Computed values

When interstitial Cr in diamond-cubic germanium (at the measured lattice, charge +1, spin 5/2, about Td symmetry, nucleus: Ge with 4 Ge at 2.43 to 2.44 Å, 5.01 Å from the atom with the most spin, mean of 4 alike) is calculated with r2SCAN on HSE06 geometries (remark: the isotropic part lacks core polarization), the ⁷³Ge Fermi contact hyperfine interaction is -2.77 MHz and the anisotropic ⁷³Ge hyperfine coupling constant b (A∥ = a + 2b) is -0.04 MHz.